Computed values

* hexagonal BN, substitutional carbon impurity at the nitrogen site adjacent to a vacancy on the boron sublattice, at the measured lattice, charge -1, spin 1/2, about C1 symmetry, nucleus: B with 3 N at 1.46 to 1.59 Å, 3.06 Å from the atom with the most spin: HSE06 (remark: a lower, rearranged state exists) ¹¹B quadrupolar coupling constant C_Q 3.21 MHz, η_Q 0.27, spin density integrated over the atom's Voronoi cell 0.018 electrons, p contribution to the site's PAW-sphere spin magnetisation 0.007 electrons